Computed values

crystal & symmetry & case & theory & DOS within ~0.2 eV of EF [states/eV per atom] & Fermi-surface average of vF [10⁵ m/s] & energy relative to the unstrained structure [meV/atom] & longitudinal stress in uniaxial tension (+) or compression (−) [GPa] \\
\hline
NiB & Cmcm & -4.5% uniaxial strain along [010] & TM & 0.306 & 4.367 & 22.66 & -21.07 \\